Simulation summary

HSE12 run on Sr2IrGaO6 (C2/m) finished: maximum local spin moment = 1.077 Bohr magnetons
GGA-PBEsol run on (1 1 0)-oriented Mn2Au3Al surface (P4mm), 4.8 Å film finished: maximum local spin moment = 4.058 Bohr magnetons
r²SCAN run on In7P3As4 (R3m), neutral vacant In site (Va_In) (site 2 of 7), 42-atom cell finished: maximum local spin moment = 0.455 Bohr magnetons
LDA run on Y2ZnMnO6 (C2/m) finished: maximum local spin moment = 2.878 Bohr magnetons
HSE run on Sr3CoZnO6 (R-3c), Al dopant on a Zn site (Al_Zn), 1 in 4 finished: maximum local spin moment = 1.052 Bohr magnetons
HISS run on Ba2TiMnSe6, thin (10-10)-oriented layer, about 12 Å thick, with Te for the outermost Se finished: maximum local spin moment = 3.843 Bohr magnetons
HSE run on Ba3Fe2InO9 (P-3m1) finished: maximum local spin moment = 3.423 Bohr magnetons
HSE run on InNbO4 (P2/c), Ag substituting for In, 25% Ag finished: maximum local spin moment = 0.861 Bohr magnetons